At the r2SCAN meta-GGA level, a Si vacancy adjacent to a P atom occupying a Si lattice site in alpha-quartz SiO₂ (N↑ − N↓ equivalent to 2 μB at q = +1 and 1 μB at q = 0) (remark: one vibration describes it poorly; such values missed their lab check) shows an effective phonon energy ħΩ in charge state +1, along the +1/0 configuration coordinate of 52 meV and an effective phonon energy ħΩ in charge state 0, along the +1/0 configuration coordinate of 62 meV. According to DD-r2SCAN, Y on Ti's site in anatase TiO2 [I41/amd] (net spin 1 μB at charge 0 and 0 μB at charge -1) (remark: the same atoms are lower as another defect; such values missed their lab check) has an effective phonon energy ħΩ in charge state 0, along the 0/-1 configuration coordinate of 35 meV, a relaxation energy in charge state -1, from the equilibrium geometry of charge state 0 of 1.57 eV, a Huang-Rhys parameter for charge state -1, from the relaxed geometry of charge state 0 of 37, an effective phonon energy ħΩ in charge state -1, along the 0/-1 configuration coordinate of 39 meV and a FWHM at 0 K of the luminescence from electron capture by a centre of charge 0 of 0.60 eV. According to DD-r2SCAN, a Li atom occupying a Ga lattice site adjacent to a Ge atom occupying a Ga lattice site in GaN (N↑ − N↓ equivalent to 2 μB at q = +1 and 1 μB at q = 0) (remark: such values missed their lab check) has an effective phonon energy ħΩ in charge state +1, along the +1/0 configuration coordinate of 36 meV, a relaxation energy in charge state 0, from the equilibrium geometry of charge state +1 of 0.75 eV, a Huang-Rhys parameter for charge state 0, from the relaxed geometry of charge state +1 of 15 and an effective phonon energy ħΩ in charge state 0, along the +1/0 configuration coordinate of 44 meV. At the DD-r2SCAN level, a Li atom occupying a Zn lattice site adjacent to a Li atom occupying a Zn lattice site in InGaZnO₄ [P2/m, monoclinic] (cation-ordered structure, total magnetic moment 0 μB for q = 0 and 1 μB for q = -1, metastable configuration at q = -1) (remark: one vibration describes it poorly; such values missed their lab check) shows an effective phonon energy ħΩ in charge state 0, along the 0/-1 configuration coordinate of 76 meV and an effective phonon energy ħΩ in charge state -1, along the 0/-1 configuration coordinate of 44 meV. According to r2SCAN meta-GGA, a Cd atom occupying a Zr lattice site in monoclinic ZrO₂ [P2₁/c, monoclinic] (N↑ − N↓ equivalent to 1 μB at q = -1 and 0 μB at q = -2) (remark: one charge is never the lowest (negative U); such values missed their lab check) has an effective phonon energy ħΩ in charge state -1, along the -1/-2 configuration coordinate of 28 meV, a relaxation energy in charge state -2, from the equilibrium geometry of charge state -1 of 0.92 eV, a Huang-Rhys parameter for charge state -2, from the relaxed geometry of charge state -1 of 22, an effective phonon energy ħΩ in charge state -2, along the -1/-2 configuration coordinate of 35 meV and a FWHM at 0 K of the luminescence from electron capture by a centre of charge -1 of 0.54 eV. According to HSE06 hybrid DFT, a zirconium–oxygen divacancy in ordered Hf₀.₅Zr₀.₅O₂ [Pc, monoclinic] (O position, neighbour shell 1 Hf + 2 Zr averaging 2.11 Å, spin moment 0 μB at q = 0, 1 μB at q = -1) (remark: one charge is never the lowest (negative U); such values missed their lab check) has an effective phonon energy ħΩ in charge state 0, along the 0/-1 configuration coordinate of 75 meV, a relaxation energy in charge state -1, from the equilibrium geometry of charge state 0 of 3.81 eV, a Huang-Rhys parameter for charge state -1, from the relaxed geometry of charge state 0 of 110 and an effective phonon energy ħΩ in charge state -1, along the 0/-1 configuration coordinate of 34 meV.